Calculations on the (010) surface of Ni3AgSn3 [Cm] (4.1 Å film) with HSE06 (remark: doubtful: it includes the strain energy of another functional's geometry) yield a surface energy per unit area of 1.05 J m-2.

Calculations on the (100) surface of RuIn3 [P42/mnm] (14.0 Å film) with PET-OMat-S (machine-learned potential) yield a surface energy per unit area of 1.30 J m-2.

With r²SCAN+rVV10, we obtain for the (110) surface plane of cubic Mn3Co [Fm-3m] (thickness t = 4.0 Å) (remark: doubtful: it includes the strain energy of another functional's geometry) a surface energy per unit area of 1.83 J m-2.

With vdW-DF3-opt2, we obtain for the (010) surface plane of monoclinic ordered GeSe0.5Te0.5 [Cm] (thickness t = 4.0 Å) (remark: doubtful: it includes the strain energy of another functional's geometry) a surface energy per unit area of 0.36 J m-2.

Calculations on the (100) surface plane of tetragonal PbTe2 [I4/mcm] (thickness t = 10.3 Å) with MS1 (remark: doubtful: it includes the strain energy of another functional's geometry) yield a surface energy per unit area of 0.23 J m-2.

Calculations on the (100) surface of Co2Ge [Pnma] (7.4 Å film) with HISS (remark: doubtful: it includes the strain energy of another functional's geometry) yield a surface energy per unit area of 0.55 J m-2.

With HSE06, we obtain for the (10-10) surface plane of rhombohedral InBiSe2 [R-3m] (thickness t = 8.5 Å) (remark: doubtful: it includes the strain energy of another functional's geometry) a surface energy per unit area of 0.28 J m-2.

Calculations on the (010) surface plane of monoclinic Pb5HgTe6 [C2/m] (thickness t = 13.5 Å) with r2SCAN yield a surface energy per unit area of 0.19 J m-2.